the reaction HCl* → Cl* + H* on Rh(111) precovered with 7.9 CO per nm² (1.01 nm² cell) was studied in harmonic transition-state theory on r2SCAN+rVV10//rev-vdW-DF2 (remark: the same calculation in rev-vdW-DF2 missed its lab check on clean surfaces' barriers; any barrier to entering the layer is left out; the slab's lower magnetic state isn't used), where its log10 of the reaction probability per collision from the gas (300 °C, if the layer doesn't block it) equals -0.1.

Within harmonic transition-state theory on r2SCAN+rVV10//rev-vdW-DF2, the reaction CO2* → CO* + O* on Ru(0001) precovered with 5.9 CO per nm² (1.02 nm² cell) (remark: the same calculation in rev-vdW-DF2 missed its lab check on clean surfaces' barriers; any barrier to entering the layer is left out) is found to have a log10 of the reaction probability per collision from the gas (300 °C, if the layer doesn't block it) of -1.0.

Within harmonic transition-state theory on r2SCAN+rVV10//rev-vdW-DF2, the dissociation step *HCOOH → *HCO + *OH on Br/Mo(110) with 5.3 Br atoms per nm² already on the surface (simulation cell of 1.12 nm² in the surface plane) (remark: the same calculation in rev-vdW-DF2 missed its lab check on clean surfaces' barriers; the layer rearranges into a higher form than its reference, and a lower one may exist; any barrier to entering the layer is left out) is found to have a log10 of the reaction probability per collision from the gas (300 °C, if the layer doesn't block it) of 0.0.

the reaction SiH2Cl2* → SiH2Cl* + Cl* on Si-terminated C54-TiSi2(111) precovered with 8.8 Br per nm² (1.36 nm² cell) was studied in harmonic transition-state theory on r2SCAN+rVV10//rev-vdW-DF2 (remark: the same calculation in rev-vdW-DF2 missed its lab check on clean surfaces' barriers; the layer has a lower arrangement that the search missed; the surface itself rearranges; counts from the reactant's rearranged layer; the top may be too high, as its layer is in a higher form than the reactant's; the search may have missed a lower arrangement of the layer; may include a further rebuilding of the surface; the layer is metastable; only an estimate, as no saddle converged), where its log10 of the reaction probability per collision from the gas (300 °C, if the layer doesn't block it) equals -30.4.

Within harmonic transition-state theory on RPBE//rev-vdW-DF2, the reaction Cu(hfac)(vtms)* → Cu(vtms)* + hfac* on Cu(111) (hfac: hexafluoroacetylacetonate, vtms: vinyltrimethylsilane, SiC5H12) is found to have a log10 of the reaction probability per collision from the gas (300 °C) of -12.3.

Within harmonic transition-state theory on RPBE//rev-vdW-DF2, the bond-breaking step that turns adsorbed AlHI2 into adsorbed AlHI plus iodine adatom on Al/Rh-terminated RhAl(110) is found to have a log10 of the reaction probability per collision from the gas (300 °C) of 0.0.

Within harmonic transition-state theory on r2SCAN+rVV10//rev-vdW-DF2, H2O* → OH* + H* on O-precovered, Si-terminated CoSi2(111) (10.8 O/nm²) (simulation cell of 1.12 nm² in the surface plane) (remark: the same calculation in rev-vdW-DF2 missed its lab check on clean surfaces' barriers; the layer has a lower arrangement that the search missed; the barrier may be too high, as the path starts above the reactants' lowest state; the surface itself rearranges; counts from the reactant's rearranged layer; the top may be too high, as its layer is in a higher form than the reactant's; may include a further rebuilding of the surface; may be too fast, as any rise to the separated fragments isn't counted) is found to have a log10 of the reaction probability per collision from the gas (300 °C, if the layer doesn't block it) of -9.0.

the reaction Mo(N(CH3)2)4* → Mo(N(CH3)2)3* + N(CH3)2* on Si-terminated tetragonal MoSi2(112) precovered with 15.7 Si per nm² (1.65 nm² cell) was studied in harmonic transition-state theory on optB88-vdW//rev-vdW-DF2 (remark: the same calculation in rev-vdW-DF2 missed its lab check on clean surfaces' barriers; the barrier may be too high, as the path starts above the reactants' lowest state; the search may have missed a lower arrangement of the layer; the layer is metastable), where its log10 of the reaction probability per collision from the gas (300 °C) equals 0.0.

the reaction SiH3N(CH3)2* → SiH2N(CH3)2* + H* on Ni-terminated δ-Ni2Si(100) (axes b < a < c) precovered with 1.3 iPr-amd per nm² (1.57 nm² cell, iPr-amd: N,N'-diisopropylacetamidinate) was studied in harmonic transition-state theory on r2SCAN+rVV10//rev-vdW-DF2 (remark: the same calculation in rev-vdW-DF2 missed its lab check on clean surfaces' barriers; the layer rearranges into a higher form than its reference, and a lower one may exist; may be too fast, as any rise to the separated fragments isn't counted), where its log10 of the reaction probability per collision from the gas (300 °C, if the layer doesn't block it) equals 0.0.

Within harmonic transition-state theory on optB88-vdW//rev-vdW-DF2, the reaction N2* → 2 N* on Ir(111) precovered with 3.9 NH per nm² (1.03 nm² cell) (remark: the same calculation in rev-vdW-DF2 missed its lab check on clean surfaces' barriers; the barrier may be far too high, as the path may not begin at the reactant's lowest pose; counts from the reactant's rearranged layer; the top may be too high, as its layer is in a higher form than the reactant's; the search may have missed a lower arrangement of the layer) is found to have a log10 of the reaction probability per collision from the gas (300 °C, if the layer doesn't block it) of -24.9.

Within harmonic transition-state theory on rev-vdW-DF2, *Ni(CO)4 → *Ni(CO)3 + *CO on NiAl(110) (Al/Ni-terminated, Ni precoverage 22.4 nm⁻²) (simulation cell of 0.94 nm² in the surface plane) (remark: this method missed its lab check on clean surfaces' barriers; may be too fast, as any rise to the separated fragments isn't counted) is found to have a log10 of the reaction probability per collision from the gas (300 °C) of 0.0.

the bond-breaking step that turns adsorbed C2H2 into adsorbed CHC plus hydrogen adatom on Si/Ti-terminated Ti5Si3(0001) was studied in harmonic transition-state theory on RPBE//rev-vdW-DF2 (remark: the program warned about an electronic state; the barrier may be too low, as DFT didn't follow the whole path), where its log10 of the reaction probability per collision from the gas (300 °C) equals 0.0.